Simulation summary

Within N12, Ag4 Ni1 Rh1 (No. 47) is found to have a formation energy of 0.22 eV atom⁻¹. Within r2SCAN, C (No. 227) (-1.5% equibiaxial strain in (110)) is found to have a calculated lowest direct bandgap of 5.679 eV. Experimentally, unstrained C (diamond, Fd-3m) has a smallest direct gap of 7.3 eV.